First-principles data

Formula  Space group  Functional  Remark  Energy of mixing from SiO2 and SnO2 in the P63/mmc structure [meV/atom]
ordered Sn₀.₅Si₀.₅O₂  P6₃mc  MS2  doubtful: the cell and its end members may not have kept one structure  24.85